With DFT-PBEsol, we obtain for a sheet of WMoTe4 (+1.2% biaxial strain in its plane) an electron affinity of 3.82 eV.

Calculations on rhombohedral C3 Li2 Sn2 (space group R3m) with DFT-PBEsol yield a density of states within about 0.2 eV of the Fermi level of 0.324 states/eV per atom.

Calculations on NiCo2S4 (space group C2/m) with DFT-PBE yield a mean distance from the Co site to its 9 nearest neighbours of 2.524 Å.

Calculations on cubic Fe1 Ni2 O4 (space group Fd-3m) (+0.8% biaxial strain in the (001) plane) with DFT-PBE (remark: doubtful) yield a density of 5.890 g/cm³, a mean distance to the nearest neighbour of 1.861 Å, a shortest distance from O to its first shell of neighbours of 1.811 Å, a longest distance from O to its first shell of neighbours of 2.006 Å and a strain normal to the (001) plane of -1.342 %.